{"formula": "Se2Sn", "sg": "P6_3/mmc, no. 194", "xc": "PBEsol+D3(BJ)", "optical reflectivity at a wavelength of 589 nm [%]": 50.59, "RI at 589 nm": 2.325, "RI at 193 nm": 1.049, "optical extinction coefficient at a wavelength of 193 nm": 2.442, "expt.": "Se2Sn (P-3m1): refractive index 3.26 (in the basal plane)"}